InGaZnO4 (space group P2/m), interstitial N, Ga and Zn ordered in rows, charge +2, spin 1/2, about Cs symmetry, nucleus: In with 6 O at 2.09 to 2.43 Å and 1 N at 2.20 Å, 2.2 Å from the atom with the most spin by DD-PBE0 on HSE06 geometries → C<sub>Q</sub>(¹¹⁵In) -152 MHz, local spin population from Voronoi analysis -0.003 electrons
bixbyite In2O3 (space group Ia-3), Ge on In's site next to N on O's site, charge +1, spin 1/2, on the In site with 6 O at a mean 2.18 Å, about C1 symmetry, nucleus: In with 6 O at 2.12 to 2.29 Å, 4.06 Å from the atom with the most spin by r²SCAN on HSE06 geometries (remark: this charge is never the stable one; the sign means little, as η is near 1) → C<sub>Q</sub>(¹¹⁵In) -132 MHz